First-principles data

[r²SCAN] (210)-oriented cubic double perovskite MoCaBa₂O₆ surface: surface energy = 1.03 J/m2
[r2SCAN+rVV10] (011)-oriented GeC₆P₂H₁₈Cl₄ surface in P2₁/c, no. 14: surface energy = 0.14 J/m2
[DD-r2SCANH] RhSmSr₃O₆ in R3̄c, no. 167 (remark: 4f levels left out): excess of the least direct gap over the band gap by DD-r2SCANH = 0.06 eV
[r²SCAN] NbRu₁₆Bi₇O₄₈ in P3̄1m, no. 162: largest atomic moment = 1.33 μB, magnetisation = 0.00 T, lead of parallel spins over the best other order = -65 meV per magnetic atom